Computed values

When gaseous CrO2 (name: chromium dioxide) is calculated with ωB97M-V//ωB97X-D3(BJ), the proportion of Cr 4s character in the extra electron's orbital in the optimised anion structure is 42 %, the proportion of Cr 3d character in the extra electron's orbital in the optimised anion structure is 32 %, the proportion of O 2p character in the extra electron's orbital in the optimised anion structure is 16 %, the contribution from outside the free atoms' occupied shells to the extra electron's orbital in the optimised anion is 10 % and the root-mean-square (RMS) radius of the orbital occupied by the extra electron in the geometry-optimized anion is 1.6 Å.